Simulation summary

PBEsol on r2SCAN+rVV10 geometries run on freestanding (101)-oriented HfO₂ thin film 8 cation layers thick, cut from the ferroelectric orthorhombic Pca2_1 phase, polarization along c, HCl adsorbed on both sides, 1 per side per 36 Å² surface cell (remark: not checked against measurements) finished: energy of the uncleaved crystal above the bulk monoclinic phase (space group P21/c) = 60.0 meV per cation
HSE06 on r2SCAN+rVV10 geometries run on a free-standing (001) film of 8 cation layers cut from tetragonal (P42/nmc) Hf0.5Zr0.5O2, indexed on a 3.6 × 3.6 × 5.2 Å cell, Hf and Zr in alternate planes, with 2 × (O replaced by 2 F) on each face per 26 Å² cell (remark: not checked against measurements) finished: energy of the uncleaved crystal above the bulk monoclinic phase (space group P21/c) = 124.3 meV per cation
r2SCAN on r2SCAN+rVV10 geometries run on unsupported (110) nanosheet comprising 12 cationic layers of t-ZrO₂ (P42/nmc), hkl relative to a 3.6 Å × 3.6 Å × 5.2 Å cell, unpassivated (remark: not checked against measurements) finished: energy of the uncleaved crystal above the bulk monoclinic phase (space group P21/c) = 79.8 meV per cation